Calculated properties

Zn2SSe(11-20) surface (space group P3m1), 7.8 Å thick film by revTPSS => electron affinity 3.36 eV
CsLaZnTe3 (space group Cmcm), neutral Te-on-Zn antisite, 36-atom cell, from the pure elements by PET-OMat-S+D3(BJ) (machine-learned potential) => formation energy 1.90 eV
InAs, (10-10) film, about 8 Å thick by DFT-PBE => lattice constant a 4.367 Å, lattice constant b 7.173 Å, mean distance to the nearest neighbour 2.634 Å, height between the outermost atoms 5.695 Å
ZnI2O6 (space group P3) by PBE+D3(BJ) => electron effective mass 0.81 m_e
InAlNSb (space group R3m), neutral interstitial Al (Al_{i}), 28 atoms per supercell by DFT-PBE => largest shift of a host atom 1.657 Å
ZrNbN2 (space group P-6m2), neutral vacant Zr site (Va_{Zr}), 36-atom cell, chemical potentials of the pure elements by DFT-PBE => formation energy 1.73 eV
SnSi2Ge3 (space group I-4m2) by SevenNet-0 (machine-learned potential) => lowest optical phonon at the zone centre (negative if imaginary) 63.02 cm⁻¹
MgCdZn6O8 (space group Cm), F substituting for O (site 2 of 6), 1 in 16 by PBE+D3(BJ) (remark: doubtful: it includes the strain energy of another functional's geometry) => substitution energy -0.12 eV
α-WSi2 by DFT-PBE => density of states within about 0.2 eV of the Fermi level 0.084 states/eV per atom
In2AlAs3 (space group P3m1), Ge-for-As substitution (Ge_{As}) (site 5 of 6), substitution level 1/24 by DFT-PBE (remark: doubtful: the moment doesn't fit the electron count, so bands are partly filled on this k-mesh) => net spin moment of the cell 0.680 μB, largest spin moment on one atom 0.095 μB
Hf2GaSb3 (space group P-4m2) by PBEsol+SOC => density of states within about 0.4 eV of the Fermi level 0.387 states/eV per atom
Nb2VSnO8 (space group Imm2) by DFT (LDA) => formation energy -2.66 eV/atom
Cd3Zn2S5(010) surface (space group Cm), 4.0 Å thick film by r²SCAN+D3(BJ) => theoretical band gap 2.69 eV
BiSbTe3, neutral Bi-on-Sb antisite in a sheet, 20-atom cell by DFT (LDA) => electron affinity 4.49 eV
Mn2NiAu(110) surface (space group P4/mmm), 6.3 Å thick film by DFT-PBE => density of states within about 0.2 eV of the Fermi level 0.648 states/eV per atom, largest spin moment on one atom 3.935 μB
BaSb2O6 (space group P-31m), neutral O vacancy, 27-atom cell, from the pure elements by PBEsol+D3(BJ) (remark: doubtful: it includes the strain energy of another functional's geometry) => formation energy 3.40 eV
SiGe (space group P3m1) by DFT (LDA) => formation energy 0.01 eV/atom
W3Ag (space group Pm-3m), (111) surface, 9.2 Å film by DFT-PBEsol => work function 5.19 eV
InAlS3 (space group Cm), 2D form, 2 ML by PBE+D3(BJ) => mean distance to the nearest neighbour 2.398 Å, height between the outermost atoms 14.86 Å, mean spacing of the layers 8.953 Å
galena (PbS) (space group Fm-3m), (001) surface, 9.0 Å thick film by WC => theoretical band gap 0.93 eV [measured: bulk PbS (Fm-3m): band gap = 0.4 eV (298 K)]
NbMo (space group Cmmm), (100) surface, 12.9 Å film by WC => theoretical band gap 0.00 eV
Na2Cu2TeO6 (space group C2/m), neutral vacant Cu site (Va_{Cu}), 33 atoms per supercell by DFT-r2SCAN => theoretical widest gap near the Fermi level 0.687 eV, theoretical gap between filled and empty levels 0.000 eV
Pb3BrI5 (space group P3m1), Te-for-I substitution (Te_{I}) (site 1 of 5), substitution level 1/20 by optB88-vdW (remark: doubtful: it includes the strain energy of another functional's geometry) => substitution energy 2.12 eV
Ge2SiN4 (space group I-42d), neutral vacant Si site (Va_{Si}), 28 atoms per supercell by rSCAN => net spin moment of the cell 4 μB, largest spin moment on one atom 0.563 μB
InAl5P6 (space group P3m1), neutral vacant Al site (Va_{Al}) (site 1 of 5), 48 atoms per supercell by PBE+D3(BJ) (remark: doubtful: the moment doesn't fit the electron count, so bands are partly filled on this k-mesh) => net spin moment of the cell 1.444 μB, largest spin moment on one atom 0.378 μB
In5P4As (space group R3m) by DFT-PBE (remark: doubtful: it includes the strain energy of another functional's geometry) => formation energy -0.22 eV/atom
B2 CoAl (space group Pm-3m), (110) surface, 12.0 Å film by DFT-PBEsol => work function 4.96 eV
PdP2 (space group C2/c) by DFT-PBE => theoretical band gap 0.21 eV [measured: band gap = 0.65 eV]
In2SeS (space group P63mc) by r²SCAN+D3(BJ) => formation energy -0.71 eV/atom
HfPtS2Se2 (space group Pm), P substituting for Se (next to 2 Hf and 1 Pt), 1 in 8 by r²SCAN+D3(BJ) => substitution energy 1.94 eV
Na3SbO4 (space group P-43n), Ge-for-Sb substitution (Ge_{Sb}), substitution level 1/4 by DFT-PBEsol => net spin moment of the cell 1 μB, largest spin moment on one atom 0.180 μB
Nb8CN7 (space group P-3m1) by AM05 (remark: doubtful: it includes the strain energy of another functional's geometry) => formation energy -1.34 eV/atom